{"compound": "ScI₃", "space_group": "R3̄, No. 148", "method": "r2SCAN+rVV10", "conduction-band effective mass [m_e]": 2.90}
{"compound": "TmBi₂O₄I", "space_group": "P4/mmm, No. 123", "method": "GW (G0W0@r2SCAN)", "remark": "4f levels left out", "calculated min. direct gap [eV]": 3.26, "quasiparticle weight at the valence band maximum": 0.79, "quasiparticle residue at the bottom of the conduction band": 0.83}
{"compound": "Y₃GaS", "space_group": "Cmcm, No. 63", "method": "r2SCAN+rVV10", "calculated Eg [eV]": 0.00}
{"compound": "BaAgSb", "space_group": "P6̄m2, No. 187", "method": "r2SCAN+rVV10", "5p-projected electron count per Sb site in the occupied bands": 4.6, "Sb 5p-band center vs. VBM (occupied states) [eV]": -2.35}
{"compound": "Mg2B2O5", "space_group": "P1", "method": "r2SCAN + spin-orbit coupling", "spin splitting of the valence band [meV]": 0.00, "conduction-band spin splitting Δc [meV]": 0.00}
{"compound": "Ag₂PtI₆", "space_group": "P3̄1m, No. 162", "method": "r2SCAN+rVV10", "4d-projected electron count per Ag site in the occupied bands": 9.9, "Ag 4d-band center vs. VBM (occupied states) [eV]": -2.87, "5d-projected electron count per Pt site in the occupied bands": 8.5, "Pt 5d-band center vs. VBM (occupied states) [eV]": -4.17, "5p-projected electron count per I site in the occupied bands": 5.2, "I 5p-band center vs. VBM (occupied states) [eV]": -2.48}
{"compound": "Ir₂B", "space_group": "Fdd2, No. 43", "method": "r2SCAN meta-GGA", "interband imaginary permittivity ε″ at 0.5 eV": 105, "interband imaginary permittivity ε″ at 0.75 eV": 80, "interband imaginary permittivity ε″ at 1 eV": 52, "interband imaginary permittivity ε″ at 1.25 eV": 40, "interband imaginary permittivity ε″ at 1.5 eV": 29, "interband imaginary permittivity ε″ at 2 eV": 23}
{"compound": "YTiF₆", "space_group": "Immm, No. 71", "method": "r2SCAN+U shifted to the HSE06 gap", "long-wavelength index of refraction": 1.41, "electronic part of the relative permittivity (εel)": 1.99, "refractive index at 589 nm": 1.42, "birefringence Δn at long wavelengths": 0.002, "birefringence at 589 nm": 0.002, "Abbe value": 57}
{"compound": "FeRh6Al", "space_group": "C2/m", "method": "r2SCAN meta-GGA", "mean Bader effective charge QB of Fe [e]": 0.74, "mean Bader effective charge QB of Rh [e]": -0.46, "mean Bader effective charge QB of Al [e]": 1.99}
{"compound": "Mg₃PtAu", "space_group": "Fmmm, No. 69", "method": "r2SCAN meta-GGA", "mean Bader effective charge QB of Mg [e]": 1.56, "mean Bader effective charge QB of Pt [e]": -2.72, "mean Bader effective charge QB of Au [e]": -1.95}
{"compound": "IBr₂", "space_group": "P1̄, No. 2", "method": "r2SCAN+rVV10", "E_form [eV atom⁻¹]": -0.05}
{"compound": "BaRu₂Ga₉", "space_group": "P6/mmm, No. 191", "method": "r2SCAN meta-GGA", "E_form [eV atom⁻¹]": -0.39}
{"compound": "ternary skutterudite Co₂Ge₃Se₃", "method": "r2SCAN shifted to the HSE06 gap", "ordinary refractive index at 589 nm": 5.06, "index of refraction along c at a wavelength of 589 nm": 5.09}
{"compound": "LaMgAg₂", "space_group": "R3̄m, No. 166", "method": "r2SCAN meta-GGA", "mean Bader effective charge QB of La [e]": 1.42, "mean Bader effective charge QB of Mg [e]": 1.36, "mean Bader effective charge QB of Ag [e]": -1.39}
{"compound": "NbNi₁₂Sn₃", "space_group": "P4/mmm, No. 123", "method": "r2SCAN meta-GGA", "calculated Eg [eV]": 0.00}
{"compound": "CeCo₄B", "space_group": "P6/mmm, No. 191", "method": "r2SCAN meta-GGA", "B magnetic moment [Bohr magnetons]": -0.07}